Calculations on Ti-doped antipolar orthorhombic Pbca ZrO2 with 6.25% of the cation sites occupied by Ti (-2% biaxial strain relative to the polar phase's (001) plane, lowest-energy orientation for this phase, one Zr30Ti2O64 SQS cell) with r2SCAN+rVV10 yield a CN_eff(Ti) of 6.3, an average bond length of Ti of 2.043 Å, a CN_eff(Zr) of 6.8, an average bond length of Zr of 2.148 Å, a CN_eff(O) of 3.4 and an average bond length of O of 2.137 Å.